{"compound": "HfTe₂Cl₂", "space_group": "#12", "method": "WC", "density of electronic states g(E) within roughly 0.2 eV on either side of the Fermi level [states/eV per atom]": 0.197}